V_O near the a-Al2O3/a-SiO2 interface (at a depth of 5.2 Å in amorphous Al2O3 from interface 1) was studied in HSE (remark: one site in one model; the glass itself may hold the carrier; includes a wider rearrangement of the stack; the carrier is trapped on other atoms nearby; this method missed its lab check), where its transition level above valence band of amorphous Al2O3 (0/-2) equals 5.13 eV.